Calculated properties

Crystal, Symmetry, Method, Total magnetic moment per atom [Bohr magnetons per atom]
trigonal LaGeSi, "P-3m1, #164", LDA, 0.0
trigonal Re2TlLiO8, "P-3, #147", r2SCAN+rVV10, 0.0
tetragonal HgIrLu2, "P4/mmm, #123", r2SCAN, 0.0
orthorhombic Cs2GeBrCl3, "Aem2, #39", r2SCAN+rVV10, 0.0
PbGeS3, P21/c, r2SCAN, 0.0
monoclinic calcium bromide iodide, "P21/c, #14", r2SCAN+rVV10, 0.0
rhombohedral potassium bromate, "R3m, #160", r2SCAN+rVV10, 0.0
tetragonal Mn2NaAs2, "I4/mmm, #139", r2SCAN, 0.0
tetragonal SrLiHS, "P4/nmm, #129", r2SCAN, 0.0
trigonal SnGd2Se2I4, "P-3m1, #164", r2SCAN+rVV10, 0.0
CeCoPt4Si, P4/mmm, r2SCAN, 0.0
hexagonal In2BaSb2, "P-6m2, #187", r2SCAN+rVV10, 0.0